First-principles data

formula & symmetry & case & theory & result \\
\hline
Co2 Ni1 Ta1 & I-4m2 & +4.5% shear strain between [100] and [001] & HSE & net magnetic moment μ 0.6 Bohr magnetons per atom \\
NiAs-type titanium monotelluride & - & at 1.5 GPa & optB86b-vdW & electronic density of states near the Fermi level (within about 0.2 eV) 0.674 states/eV per atom; Fermi velocity averaged over the Fermi surface 2.076 10⁵ m/s \\
chalcopyrite magnesium germanium arsenide & - & +2.4% biaxial strain in the (100) plane, other dimensions held & SevenNet-l3i5+D3(BJ) (machine-learned potential) & E_strain 10.82 meV per atom; ⟨σ∥⟩ (tension positive) 2.802 GPa \\
Hf1 Mg1 Ni4 & F-43m & - & HSEsol & theoretical electronic band gap 0.0 eV \\